Calculated properties

[PBEsol on HSE06 geometries] m-HfO₂, W at an interstitial site (Wᵢ), charge -1, spin 1/2, about C1 symmetry, nucleus: Hf with 7 O at 2.04 to 2.23 Å, 5.24 Å from the atom with the most spin (remark: hardly checked against measurements for such a metal; the isotropic part lacks core polarization): isotropic ¹⁷⁷Hf hyperfine coupling a = 13.6 MHz, axial ¹⁷⁷Hf hyperfine coupling b (A∥ = a + 2b) = 1.26 MHz